Calculated properties

1. a Ge dangling bond (backed by two Ge and one O) near the interface of GeO2 on Ge(001), 0.8 Å into the Ge from interface 1: HSE (remark: one site in one model; shallow levels aren't counted) thermodynamically stable charge state with the Fermi level at the Ge valence band maximum 0.00 e, most stable charge state for a Fermi level at the Ge conduction-band edge -1 e